{"formula": "Ag1 La1 Mg1 Y1", "sg": "F4̄3m", "xc": "PBEsol", "electronic density of states near the Fermi level (within about 0.2 eV) [states/eV per atom]": 1.250, "average electron speed at the Fermi level [10⁵ m/s]": 2.467, "VRH shear modulus G [GPa]": 17.79, "modulus of elasticity (Hill average) [GPa]": 47.75, "c11 [GPa]": 61.12, "c12 [GPa]": 45.08}
{"formula": "Ni2AuCd", "sg": "P4/mmm", "case": "+1% uniaxial strain along [100], other dimensions held", "xc": "PBEsol", "electronic density of states near the Fermi level (within about 0.2 eV) [states/eV per atom]": 0.980, "average electron speed at the Fermi level [10⁵ m/s]": 2.873, "ΔE vs. the undeformed cell [meV per atom]": 0.984, "uniaxial stress σ (positive in tension) [GPa]": 2.278}
{"formula": "C3 Pb1 Si1", "sg": "R3̄m", "xc": "HSE06", "electronic density of states near the Fermi level (within about 0.2 eV) [states/eV per atom]": 0.093}
{"formula": "Pd2 Ti1", "sg": "I4/mmm", "case": "-3% uniaxial strain along [001], other dimensions held", "xc": "TPSS", "electronic density of states near the Fermi level (within about 0.2 eV) [states/eV per atom]": 0.672, "average electron speed at the Fermi level [10⁵ m/s]": 3.255, "ΔE vs. the undeformed cell [meV per atom]": 13.07, "uniaxial stress σ (positive in tension) [GPa]": -8.799}
{"formula": "Ca1 S1 Sb1 Y1", "sg": "R3m", "xc": "LDA+SOC", "electronic density of states near the Fermi level (within about 0.2 eV) [states/eV per atom]": 0.117}
{"formula": "Ag1 Zn3", "sg": "I4/mmm", "xc": "PBEsol", "electronic density of states near the Fermi level (within about 0.2 eV) [states/eV per atom]": 0.263, "Drude ħω_p (rms average over x, y and z) [eV]": 8.232, "intraband plasma energy for polarisation parallel to the basal plane [eV]": 8.593, "bare c-axis plasma frequency ω_p,c [eV]": 7.456, "direction-averaged ρλ [10⁻¹⁶ Ω m²]": 9.175, "resistivity–mean free path product in the basal plane [10⁻¹⁶ Ω m²]": 8.924}
{"formula": "scandium monoselenide (ScSe)", "sg": "P6₃/mmc", "xc": "PBEsol", "electronic density of states near the Fermi level (within about 0.2 eV) [states/eV per atom]": 0.667, "average electron speed at the Fermi level [10⁵ m/s]": 3.735, "VRH shear modulus G [GPa]": 52.68, "modulus of elasticity (Hill average) [GPa]": 132.4, "c11 [GPa]": 136.0, "c12 [GPa]": 47.62}
{"formula": "CrB-type YGe", "case": "-0.8% biaxial strain in the (001) plane", "xc": "rSCAN", "electronic density of states near the Fermi level (within about 0.2 eV) [states/eV per atom]": 0.469, "average electron speed at the Fermi level [10⁵ m/s]": 4.856, "ΔE vs. the undeformed cell [meV per atom]": 1.667, "mean in-plane normal stress in the tension-positive convention [GPa]": -1.523}
{"formula": "Al2 C2 Ta1 Ti3", "sg": "P3m1", "case": "on the lattice of Ti3TaIn2C2", "xc": "HSE06", "electronic density of states near the Fermi level (within about 0.2 eV) [states/eV per atom]": 0.259}
{"formula": "Pd2Cu2InSn", "sg": "I4mm", "case": "+1.6% biaxial strain in the (110) plane", "xc": "vdW-DF-cx", "electronic density of states near the Fermi level (within about 0.2 eV) [states/eV per atom]": 0.388}
{"formula": "C1 Hf5", "sg": "R3̄m", "xc": "optPBE-vdW", "electronic density of states near the Fermi level (within about 0.2 eV) [states/eV per atom]": 1.034}
{"formula": "Mo2 Ta1", "sg": "P4/nmm", "xc": "LAK", "electronic density of states near the Fermi level (within about 0.2 eV) [states/eV per atom]": 0.389}
{"formula": "Ag1 Pt5", "sg": "P4/mmm", "xc": "r2SCAN+SOC", "electronic density of states near the Fermi level (within about 0.2 eV) [states/eV per atom]": 1.243}
{"formula": "TiNb2TaC3", "sg": "R3m", "xc": "PBEsol", "electronic density of states near the Fermi level (within about 0.2 eV) [states/eV per atom]": 0.494}
{"formula": "Bi1 Ga1 Ge1", "sg": "R3̄m", "xc": "PBEsol", "electronic density of states near the Fermi level (within about 0.2 eV) [states/eV per atom]": 0.185, "VRH shear modulus G [GPa]": 20.85, "modulus of elasticity (Hill average) [GPa]": 54.50, "c11 [GPa]": 73.34, "c12 [GPa]": 34.90, "c13 [GPa]": 29.36}
{"formula": "Ag2NiSi", "sg": "P63/mmc", "xc": "HSE06", "electronic density of states near the Fermi level (within about 0.2 eV) [states/eV per atom]": 0.301}
{"formula": "Hf3Te2", "sg": "I4/mmm", "case": "+1.5% uniaxial strain along [100]", "xc": "r2SCAN+rVV10", "electronic density of states near the Fermi level (within about 0.2 eV) [states/eV per atom]": 0.429, "ΔE vs. the undeformed cell [meV per atom]": 1.606, "uniaxial stress σ (positive in tension) [GPa]": 1.492}
{"formula": "Ag5 Mg1", "sg": "F4̄3m", "xc": "PBEsol", "electronic density of states near the Fermi level (within about 0.2 eV) [states/eV per atom]": 0.360}
{"formula": "Mg3Sc4Hf", "sg": "P4/mmm", "xc": "r2SCAN", "electronic density of states near the Fermi level (within about 0.2 eV) [states/eV per atom]": 0.933}
{"formula": "Au1 In3 Pd2", "sg": "P3̄m1", "xc": "rev-vdW-DF2", "electronic density of states near the Fermi level (within about 0.2 eV) [states/eV per atom]": 0.268}
{"formula": "Ba1 O3 Pd1", "sg": "Pm3̄m", "xc": "HSE06", "electronic density of states near the Fermi level (within about 0.2 eV) [states/eV per atom]": 0.318}
{"formula": "Cu1 Ge1 Ti1", "sg": "P6̄2m", "xc": "LAK", "electronic density of states near the Fermi level (within about 0.2 eV) [states/eV per atom]": 0.773}
{"formula": "Ag1 Ba2 Cu1 Ge6", "sg": "Amm2", "xc": "r2SCAN", "electronic density of states near the Fermi level (within about 0.2 eV) [states/eV per atom]": 0.221}
{"formula": "YTiMoIr2", "sg": "I-4m2", "xc": "MS-B86bl", "electronic density of states near the Fermi level (within about 0.2 eV) [states/eV per atom]": 0.652}
{"formula": "Al1 Ni1 Sn1", "sg": "F4̄3m", "xc": "PBEsol", "electronic density of states near the Fermi level (within about 0.2 eV) [states/eV per atom]": 0.330, "average electron speed at the Fermi level [10⁵ m/s]": 9.682, "VRH shear modulus G [GPa]": 54.43, "modulus of elasticity (Hill average) [GPa]": 141.3, "c11 [GPa]": 189.3, "c12 [GPa]": 79.95}
{"formula": "ordered Mo₀.₂₅W₀.₇₅", "sg": "Immm", "case": "+2% biaxial strain in the (010) plane, other dimensions held", "xc": "SCAN+rVV10", "electronic density of states near the Fermi level (within about 0.2 eV) [states/eV per atom]": 0.456, "average electron speed at the Fermi level [10⁵ m/s]": 7.542, "ΔE vs. the undeformed cell [meV per atom]": 25.38, "mean in-plane normal stress in the tension-positive convention [GPa]": 13.11}
{"formula": "CaNiSn", "sg": "P4/nmm", "case": "on the lattice of CaNiGe", "xc": "r2SCAN", "electronic density of states near the Fermi level (within about 0.2 eV) [states/eV per atom]": 0.668}
{"formula": "Ca1 Sc1 Zn4", "sg": "Pmmm", "xc": "r2SCAN+D3(BJ)", "electronic density of states near the Fermi level (within about 0.2 eV) [states/eV per atom]": 0.490}
{"formula": "Ag1 In1 Sc2", "sg": "P4/mmm", "case": "on the lattice of MgSc2In", "xc": "BEEF-vdW", "electronic density of states near the Fermi level (within about 0.2 eV) [states/eV per atom]": 1.248, "average electron speed at the Fermi level [10⁵ m/s]": 2.765}
{"formula": "Cd1 Pt1 W1", "sg": "P4/nmm", "case": "-1.5% biaxial strain in the (001) plane", "xc": "LAK", "electronic density of states near the Fermi level (within about 0.2 eV) [states/eV per atom]": 0.383}
{"formula": "Ru2 Ta1 Ti1", "sg": "Fm3̄m", "xc": "r2SCAN", "electronic density of states near the Fermi level (within about 0.2 eV) [states/eV per atom]": 0.908, "average electron speed at the Fermi level [10⁵ m/s]": 3.290, "VRH shear modulus G [GPa]": 86.07, "modulus of elasticity (Hill average) [GPa]": 231.7, "c11 [GPa]": 351.8, "c12 [GPa]": 200.0}
{"formula": "Ga3 V1", "sg": "I4/mmm", "xc": "PBEsol", "electronic density of states near the Fermi level (within about 0.2 eV) [states/eV per atom]": 0.251, "average electron speed at the Fermi level [10⁵ m/s]": 2.280, "VRH shear modulus G [GPa]": 90.10, "modulus of elasticity (Hill average) [GPa]": 219.7, "c11 [GPa]": 244.5, "c12 [GPa]": 102.5}